TaMoS₂Se₂ [P6̄m2, #187], Cl_S defect, at a (0001) biaxial strain of -3% (ordered structure's axes), site fraction 1/8 by PBE+D3(BJ) => DOS within ~0.4 eV of E_F 0.574 states/eV per atom
Ti4AlSi3 [I4/mmm], Ta substituting for Ti, 25% Ta by DFT (PBEsol) => DOS within ~0.4 eV of E_F 0.570 states/eV per atom
CaF2-type CoSi₂, Ni_Co defect, 1 in every 8 substituted by DFT (r2SCAN) => DOS within ~0.4 eV of E_F 0.305 states/eV per atom
TiMoS₄ [P6̄m2, #187] by rev-vdW-DF2 (remark: doubtful) => DOS within ~0.4 eV of E_F 0.221 states/eV per atom
Fe₃CoB₂ [Fmm2, #42], V_B× defect, 24-atom simulation cell, +1.6% equibiaxial strain parallel to (010), a {110} plane of the underlying tetragonal lattice by DFT-LDA => DOS within ~0.4 eV of E_F 0.935 states/eV per atom, spin polarisation near the Fermi level -2.41 %, net μ_spin per cell 21.56 μB, largest on-site spin moment 1.853 μB
SbNbS4 [P-6m2], W substituting for Nb, 25% W by PBE+rVV10L (remark: doubtful) => DOS within ~0.4 eV of E_F 0.492 states/eV per atom
B₂NAs [C2/m, #12] by DFT (r2SCAN) => DOS within ~0.4 eV of E_F 0.130 states/eV per atom
Zr₃MoC₄ [R3̄m, #166], B_C defect (next to 3 Mo and 3 Zr), 6.25% B-doped by DFT-LDA => DOS within ~0.4 eV of E_F 0.272 states/eV per atom